DFT results

Within PET-OMAD-S (machine-learned potential), Mo2ZnC in R-3m is found to have a bulk modulus of 172 GPa. Ni3Ti in Pmmn was studied in TPSS, where its density of states within about 0.2 eV of the Fermi level equals 0.495 states/eV per atom. SSe3SnZr in Cm (+1.6% (100) biaxial strain) was studied in HSE06+D3(BJ), where its energy relative to the unstrained cell equals 5.012 meV/atom and its mean in-plane stress, positive in tension equals 2.039 GPa. Within MS-B86bl, AlCoNbNi in P-43m (remark: doubtful) is found to have a net moment of 0.4 μB per atom. Within GGA-PBEsol, PtRh4Si2 in R-3m is found to have a bulk modulus of 226 GPa. Within HSE, In5Ga2Sb7 in R3m is found to have a theoretical smallest direct gap of 0.157 eV. rock-salt lead sulfide (under biaxial strain of +1% in the (110) plane, other dimensions fixed) was studied in GGA-PBEsol, where its lowest optical phonon at the zone centre (negative if imaginary) equals 47.95 cm⁻¹. Within PBEsol+SOC, KUCuSe3 in Cmcm is found to have a net moment of 0.3 μB per atom.